Calculated properties

Compound	Symmetry	Case	Functional	Remark	Result	experiment
ZnSc<sub>2</sub>O<sub>4</sub> spinel	-	-	HSE06 with spin-orbit coupling where it matters, at 300 K	-	electron density-of-states effective mass (HSE06) 0.45 m_e	-
ZnInAsTe	R3m	temperature: 300	r2SCAN+rVV10	-	c-axis lattice thermal conductivity at room temperature from the Boltzmann transport equation with r2SCAN 10.56 W/m·K	-
ScIrAl<sub>5</sub>	P4/mmm	-	r2SCAN	-	formation energy -0.7 eV per atom	-
MnFeO(BO3)	Pnma	-	r2SCAN+U	-	net spin moment 0.0 μB/atom	-
Ag<sub>2</sub>CdSiSeS<sub>3</sub>(011) surface	P1	-	r2SCAN	-	γ<sub>surf</sub> 0.4 J/m²	-
Co<sub>2</sub>Te<sub>3</sub>O<sub>8</sub>	C2/c	-	PBEsol	-	density ρ 5.78 g/cc; signed distance to the hull of all other phases (positive above) 115 meV atom⁻¹	-
α-germanium telluride	R3m	-	r2SCAN, over all directions	-	m<sub>e</sub>* 0.16 m_e	-
Ho<sub>5</sub>Os<sub>2</sub>Te<sub>2</sub>	Cmce	-	r2SCAN	4f moments left out	net spin moment 0.0 μB/atom	-
Hf<sub>5</sub>Al<sub>3</sub>C	P6<sub>3</sub>/mcm	neutral V<sub>Al</sub> center	r2SCAN	-	change in net magnetic moment per vacancy 0.00 μB	-
MnAs<sub>2</sub>O<sub>6</sub>	P-31m	-	r2SCAN+rVV10	-	formation energy -1.6 eV per atom	-
MgPdIn<sub>4</sub>	I4/mcm	-	r2SCAN	-	B<sub>0</sub> 64 GPa	-
GdNiGa2	Cmmm	-	r2SCAN	-	calculated bandgap energy 0.0 eV	-
Ag (silver)	-	(331) surface	r2SCAN+rVV10	-	WF 4.2 eV	Ag (Fm-3m): work function 4.6 eV
gamma-magnesium orthogermanate	-	Li<sub>Ge</sub> center	r2SCAN, against HSE06's band edges	-	donor depth below E<sub>c</sub> 3.48 eV; energy of the defect's acceptor level (E<sub>VBM</sub> = 0) 1.74 eV	-
vacancy-ordered double perovskite rubidium hexachlorozirconate	Fm-3m	-	HSE06	-	calculated minimum direct energy gap 4.84 eV; calculated fundamental gap including spin–orbit effects 4.79 eV	-
ordered Mg<sub>0.8</sub>Hg<sub>0.2</sub>S(100) surface	Cmc2<sub>1</sub>	-	DD-RSH-CAM, as a correction to r2SCAN	-	E<sub>vac</sub> − E<sub>VBM</sub> (DD-RSH-CAM, lowest-energy surface) 7.53 eV; electron affinity χ calculated with DD-RSH-CAM 3.30 eV	-
TiPdAu<sub>2</sub>	Pmmn	-	r2SCAN	-	average volume per atom 16 Å³ per atom	-
ThZr3N	Pmn21	-	r2SCAN	-	formation energy -0.7 eV per atom	-
Cs2AgNbSe4	Fddd	(001) surface	r2SCAN+rVV10	-	γ<sub>surf</sub> 0.2 J/m²	-
ZrSi2	Cmcm	(131) surface	r2SCAN	-	WF 4.3 eV	ZrSi2 (Cmcm): work function 3.8 eV (298 K)
Sc<sub>7</sub>CrB<sub>16</sub>	P6/mmm	-	r2SCAN	-	average volume per atom 10 Å³ per atom	-
Ni<sub>2</sub>InGe	Pbcm	-	r2SCAN	-	average volume per atom 15 Å³ per atom	-
MgGa<sub>2</sub>SnN<sub>4</sub>	Pmn2<sub>1</sub>	-	r2SCAN	-	net spin moment 0.0 μB/atom	-
hexagonal ditantalum nitride(20-21) surface	P-31m	-	r2SCAN	-	γ<sub>surf</sub> 3.0 J/m²	-